Computed values

Q: What does DFT-LDA give for Ge2N2O (Cmc21) (+2% uniaxial strain along [010], other dimensions held) (remark: doubtful)?
A: The hole mass (harmonic mean over directions) is 1.741 m_e.

Task: estimate the r2SCAN meta-GGA result for LiO₄RbW (P6₃, No. 173) (remark: doubtful).
Answer: hole mass (harmonic mean over directions) 4.869 m_e

Task: estimate the PBEsol+D3(BJ) result for C₂₂H₁₈O₂ (P1̄, No. 2) (remark: doubtful).
Answer: hole mass (harmonic mean over directions) 4.194 m_e

Q: What does vdW-DF-cx give for HgS₂SeZn₂ (R3m, No. 160) (remark: doubtful: the gap is so narrow that the bands may be inverted)?
A: The hole mass (harmonic mean over directions) is 0.138 m_e.

Q: What does rVV10 give for C₂H₆Hg (P2₁/c, No. 14) (at 1 GPa) (remark: doubtful)?
A: The hole mass (harmonic mean over directions) is 1.757 m_e.

Task: estimate the r2SCAN+D3(BJ) result for C₁₂H₁₀P₂Te₂ (P1, No. 1) (at 6 GPa) (remark: doubtful).
Answer: hole mass (harmonic mean over directions) 0.478 m_e

Task: estimate the AM05 result for ordered In₀.₅Ga₀.₅P (P3m1, No. 156) (+1.5% biaxial strain in the (0001) plane).
Answer: hole mass (harmonic mean over directions) 0.172 m_e

Q: What does vdW-DF-C09 give for Na2SiMoN4 (I-4) (+4.5% biaxial strain in the (001) plane)?
A: The hole mass (harmonic mean over directions) is 1.675 m_e, the energy relative to the unstrained cell is 17.58 meV/atom and the mean in-plane stress, positive in tension is 4.550 GPa.